r²SCAN+rVV10 gives PdSeICl [P-1, no. 2] a hole density of states mass of 1.8 m_e, an effective density of valence states at 300 K of 6.2e+19 per cm³ and a distance to the next valence band of 0.33 eV.

r²SCAN+rVV10 gives NH<sub>4</sub>Au(SCN)<sub>2</sub> [C2/c, no. 15] an electrons per atom (filled shells, Au 5d) of 9.6, a band centre from the valence band top (filled shells, Au 5d) of -3.06 eV, an electrons per atom (filled shells, C 2p) of 2.2, a band centre from the valence band top (filled shells, C 2p) of -4.81 eV, an electrons per atom (filled shells, N 2p) of 3.8 and a band centre from the valence band top (filled shells, N 2p) of -5.75 eV.

r²SCAN+rVV10 gives K<sub>4</sub>Ac<sub>3</sub>NpS<sub>8</sub> [R-3m, no. 166] an energy above hull of 8 meV/atom, a cohesive energy of 4.92 eV/atom, a density of 4.64 g/cm³ and a formation energy with spin-orbit coupling of -2.103 eV/atom.

r²SCAN gives CaAgRuF6 [P42nm] a mean spins with what they induce (Ru) of 1 μB.